Computed values

1. non-crystalline SiO2 of normal mass density from a bond-switching simulation, reaction Si-O + HBr → Si-Br + H-O of one molecule with one Si-O bond, at the saddle point for breaking one 1.64 Å bond between the attacked Si (bonded to 4 O) and the leaving O (bonded to 2 Si, bond angle 113°), selected for its low transition state: r2SCAN+rVV10 (remark: the glass is a bond-switching model; the highest of 2 saddles) d(Si–O) between the attacked and leaving atoms 2.21 Å, Si–Br distance (attacked atom to the molecule's Br) 2.33 Å, Br–H distance (Br from the molecule, H the transferred atom) 2.34 Å, distance between the leaving O and the transferred H 0.97 Å
2. amorphous silicon oxycarbide with 9% C and no H (modelled as Si42C10O64), reaction Si-O + CH3OH → Si-OCH3 + H-O of one molecule with one Si-O bond, at one 1.63 Å bond picked as typical, with the attacked Si bonded to 4 O, and the leaving O to 2 Si at an angle of 134° to the bond, in the product: r2SCAN+rVV10 (remark: the glass is a bond-switching model) d(Si–O) between the attacked and leaving atoms 2.16 Å, Si–O distance (attacked atom to the molecule's O) 1.65 Å, O–H distance (O from the molecule, H the transferred atom) 2.50 Å, distance between the leaving O and the transferred H 0.98 Å
3. ZrSiO4 with an amorphous structure, reaction Si-O + NH3 → Si-NH2 + H-O of one molecule with one Si-O bond, product of attack on a representative 1.64 Å Si–O bond, attacked Si initially coordinated by 4 O, leaving O by 2 Si at 120° to that bond: r2SCAN+rVV10 (remark: a learned potential made the glass; other bonds change too) d(Si–O) between the attacked and leaving atoms 3.02 Å, Si–N distance (attacked atom to the molecule's N) 1.76 Å, N–H distance (N from the molecule, H the transferred atom) 3.30 Å, distance between the leaving O and the transferred H 0.97 Å
4. amorphous TiSi2O6, reaction Si-O + H2O → Si-OH + H-O of one molecule with one Si-O bond, at one 1.66 Å bond picked for a low transition state, with the attacked Si bonded to 4 O, and the leaving O to 1 Si and 1 Ti at an angle of 142° to the bond, at the transition state: r2SCAN+rVV10 (remark: a learned potential made the glass; other bonds change too) d(Si–O) between the attacked and leaving atoms 2.44 Å, Si–O distance (attacked atom to the molecule's O) 1.72 Å, O–H distance (O from the molecule, H the transferred atom) 1.01 Å, distance between the leaving O and the transferred H 1.97 Å
5. SiO2 glass with six Si atoms per OH group (represented by Si36O75H6), reaction Si-O + CH3OH → Si-OCH3 + H-O of one molecule with one Si-O bond, product state for one 1.63 Å Si–O bond chosen for a low-energy transition state, attacked Si bonded to 4 O, leaving O bonded to 2 Si with a bond angle of 136°: r2SCAN+rVV10 (remark: the glass is a bond-switching model) d(Si–O) between the attacked and leaving atoms 2.49 Å, Si–O distance (attacked atom to the molecule's O) 1.60 Å, O–H distance (O from the molecule, H the transferred atom) 3.05 Å, distance between the leaving O and the transferred H 0.97 Å
6. CaMgSi2O6 with an amorphous structure, reaction Si-O + NH3 → Si-NH2 + H-O of one molecule with one Si-O bond, at one 1.65 Å bond picked for a low product, with the attacked Si bonded to 4 O, and the leaving O to 1 Si and 2 Mg at angles of 113° and 125° to the bond, in the product: r2SCAN+rVV10 (remark: a learned potential made the glass; other bonds change too) d(Si–O) between the attacked and leaving atoms 3.25 Å, Si–N distance (attacked atom to the molecule's N) 1.76 Å, N–H distance (N from the molecule, H the transferred atom) 2.78 Å, distance between the leaving O and the transferred H 0.97 Å
7. Al2SiO5 with an amorphous structure, reaction Si-O + H2 → Si-H + H-O of one molecule with one Si-O bond, final state for a typical Si–O bond (1.64 Å), Si coordinated by 4 O, leaving O coordinated by 1 Si and 2 Al, angles to the bond 128° and 132°: r2SCAN+rVV10 (remark: a learned potential made the glass; other bonds change too) d(Si–O) between the attacked and leaving atoms 2.81 Å, distance between the attacked Si and the attacking H of the molecule 1.43 Å, distance between the molecule's attacking and transferred hydrogen atoms 3.18 Å, distance between the leaving O and the transferred H 0.98 Å
8. amorphous HfSiO4, reaction Si-O + NH3 → Si-NH2 + H-O of one molecule with one Si-O bond, at one 1.62 Å bond picked as typical, with the attacked Si bonded to 4 O, and the leaving O to 2 Si at an angle of 138° to the bond, in the product: r2SCAN+rVV10 (remark: a learned potential made the glass; other bonds change too) d(Si–O) between the attacked and leaving atoms 3.79 Å, Si–N distance (attacked atom to the molecule's N) 1.79 Å, N–H distance (N from the molecule, H the transferred atom) 2.54 Å, distance between the leaving O and the transferred H 0.97 Å